formula	space group	case	method	calculated band gap [eV]
K4ZnP2	C2221	+1.5% biaxial strain in the (001) plane	DFT-r2SCAN	1.5
Hf1 Li8 O6	R-3, rhombohedral	-1% biaxial strain in the (0001) plane	DFT-PBE	5.5
Cs2LiInCl6	R-3m	+1.6% biaxial strain in the (0001) plane, other dimensions held	GLLB-SC	6.0
Br2 Cd1 P2 Y2	R3m, rhombohedral	-1.5% biaxial strain in the (0001) plane	DFT-HSE06	1.1
CdNi3O4	C2/m	+1.5% shear strain between [100] and [001]	DFT-PBEsol	0.0
CaV2O6 (calcium metavanadate)	C2/m, monoclinic	at 6 GPa	HSEsol	3.8
Bi1 In1 Se3	-	two-dimensional crystal, +0.75% biaxial strain in its plane	TPSS	1.2
Al1 Ga1 La2 Ni8	P-6m2, hexagonal	+6.75% shear strain between [1-100] and [0001]	DFT-PBEsol	0.0